Computed values

Q: What does RPBE//rev-vdW-DF2 give for the reaction RuCl(CO)3* + AlH3Cl* → RuHCl(CO)3* + AlH2Cl* on Al/Ru-terminated RuAl(110) (remark: further bonds break past the saddle)?
A: The activation barrier from the separately adsorbed reactants is 0.49 eV.

Task: estimate the rev-vdW-DF2 result for C(ads) on tetragonal WSi2(112) with Si termination and 4.8 Cl(ads) per nm² already present (1.24 nm² cell) (remark: this method missed its lab check on clean surfaces; the surface itself rearranges).
Answer: change in adsorption energy from the clean surface (positive if weaker) 0.16 eV